formula  space group  case  theory  remark  result  experimental value
SrCuO2  Cmcm  -  HISS  -  electronic density of states near the Fermi level (within about 0.4 eV) 0.115 states/eV per atom  -
La3B2N4  Immm  (100) surface, 5.4 Å film  N12  doubtful: the cells may differ in a second way, such as a distortion that only some of them made, so their differences needn't come from the stated change  electronic density of states near the Fermi level (within about 0.2 eV) 0.409 states/eV per atom  -
iridium palladium silicide IrPdSi$_2$  #11  (0 1 0) surface plane, 8.8 Å thick  PBEsol  -  surface formation energy 2.10 J/m2  -
intermetallic Ba$_2$AgCu  #2  neutral C in an interstitial position (C$_\text{i}$), 32-atom supercell  r2SCAN+SOC  -  electronic density of states near the Fermi level (within about 0.4 eV) 0.691 states/eV per atom  -
GaAlNAs  Pmn21  (110) surface, 12.6 Å film  PBEsol+D3(BJ)  -  EA 5.16 eV  -
intermetallic MgSc$_2$Au  #123  Ag-on-Mg substitution (AgMg), 25% Ag doping  LDA  -  electronic density of states near the Fermi level (within about 0.4 eV) 0.844 states/eV per atom  -
As2O3  -  neutral O vacancy (site 2 of 3) in a sheet, 20-atom cell  TASK  -  EA 1.71 eV  -
ordered ScTe$_{0.5}$Se$_{0.5}$  #194  -  PET-OMat-S (machine-learned potential)  -  V/N 22.8 Å³/atom  -
intermetallic GdCu  -  film, in (110) orientation,, approx. thickness 12 Å, Ag instead of the outermost Cu  PBEsol  -  average nearest-neighbor distance 2.938 angstrom; thickness between the outermost atoms 10.06 angstrom; distance from a substituted site to the nearest host atom in the film 2.970 angstrom  -
SnSi$_8$C  #8  -  HSE06  -  V/N 19.0 Å³/atom  -
tantalum manganese germanide TaMn$_2$Ge  #225  (1 1 0) surface plane, 4.2 Å thick  PBEsol+DMFT  -  maximum long-time d-shell magnetic moment in the paramagnetic phase 2.260 μ_B; highest instantaneous on-site magnetic moment of the d electrons 2.858 μ_B  -
zinc-blende AlAs  F-43m  (110) surface, 10.0 Å film  PBE0@PBE  -  calculated direct band gap 2.621 eV  bulk AlAs (F-43m): smallest direct gap 3.0 eV (approximate)
Hf2CS  R3m  N substituting for S, 6.25% N  r2SCAN  -  electronic density of states near the Fermi level (within about 0.4 eV) 0.100 states/eV per atom  -
GaAl2N3  Cc  -  r2SCAN  -  a-axis lattice constant 5.404 angstrom; b-axis length 9.360 angstrom; cell length c 5.404 angstrom; ρ$_{calc}$ 4.271 g/cm^3; average nearest-neighbor distance 1.896 angstrom; cell angle beta (conventional cell) 109.5 deg  -
intermetallic Mg$_8$Rh$_2$Au(0 0 1) slab  #12  6.2 Å thick  PBEsol  -  electron work function 3.38 eV  -
intermetallic Zr$_5$Zn  #123  -  optB88-vdW  -  calculated band-gap energy 0.00 eV  -
silver copper gold iodide Ag$_2$CuAu$_3$I$_8$  #5  -  r2SCAN  -  ρ$_{calc}$ 6.495 g/cm^3; average nearest-neighbor distance 2.699 angstrom; a-axis lattice constant 8.808 angstrom; b-axis length 12.41 angstrom; cell length c 8.821 angstrom; cell angle beta (conventional cell) 90.17 deg  -
intermetallic Ag$_2$Cu$_3$  #166  -  PBEsol  -  K$_0$ 141 GPa  -
intermetallic SrLa$_3$Rh$_8$  #160  neutral La-site vacancy (VLa) (next to 1 La, 12 Rh and 3 Sr), 36-atom supercell  HSE06  -  electronic density of states near the Fermi level (within about 0.4 eV) 0.535 states/eV per atom  -
intermetallic PdAu$_3$In$_2$(1 0 0) slab  #12  12.0 Å thick  OFR2  -  calculated band-gap energy 0.00 eV  -
ordered HfS$_{1.5}$Se$_{0.5}$  -  two-dimensional crystal  r2SCAN  -  ionization energy 6.44 eV  -
Zn5SSe2Te2  Cm  -  PBEsol  -  ΔE$_f$ -0.57 eV atom⁻¹  -
Si6CGe5  C222  Ga substituting for Si (next to 1 C), 1 in 12  PBEsol+D3  doubtful: it includes the strain energy of another functional's geometry  energy of substitution 0.08 eV  -
MoSi2-type Ti2Pd  I4/mmm  As substituting for Ti, 1 in 18  PBEsol  -  electronic density of states near the Fermi level (within about 0.4 eV) 0.811 states/eV per atom  -
HfZr$_2$S$_4$Se$_2$  #164  As-on-Se substitution (AsSe), 1 of 8 replaced  rVV10  doubtful: the moment doesn't fit the electron count, so bands are partly filled on this k-mesh  total spin moment per cell 0.734 μ_B; highest spin moment of any atom 0.195 μ_B  -
CoAuSn4  P4/mmm  -  PBEsol  -  electronic density of states near the Fermi level (within about 0.2 eV) 0.469 states/eV per atom; G$_H$ 24.77 GPa; aggregate Young's modulus Y (VRH) 68.00 GPa; second-order elastic constant C$_{11}$ 125.0 GPa; second-order elastic constant C$_{12}$ 78.33 GPa; second-order elastic constant C$_{13}$ 66.80 GPa  -
ordered PdIn$_{0.5}$Ga$_{0.5}$  #194  Cd-on-In substitution (CdIn), 1 of 8 replaced  PBEsol  -  electronic density of states near the Fermi level (within about 0.4 eV) 0.321 states/eV per atom  -
intermetallic Mg$_2$Co$_3$Ga  #166  neutral Mg-on-Ga antisite (MgGa), 24-atom supercell  AM05  -  electronic density of states near the Fermi level (within about 0.4 eV) 0.931 states/eV per atom; degree of spin polarisation around E$_F$ -56.19 %; total spin moment per cell 14.61 μ_B; highest spin moment of any atom 1.302 μ_B  -
strontium oxide SrO$_2$  #71  -  HSE06  -  calculated band-gap energy 4.29 eV  -
YSc2Pd4In  R-3m  neutral Y-on-In antisite, 32-atom cell, from the pure elements  r2SCAN+rVV10  doubtful: it includes the strain energy of another functional's geometry  formation enthalpy 0.14 eV  -
Au3In2Bi2  C2/m  (110) surface, 12.2 Å film  PBEsol  -  electronic density of states near the Fermi level (within about 0.2 eV) 0.406 states/eV per atom  -
cesium potassium osmium oxide Cs$_2$K$_2$OsO$_4$  #12  -  PBEsol  -  ΔE$_f$ -1.29 eV atom⁻¹  -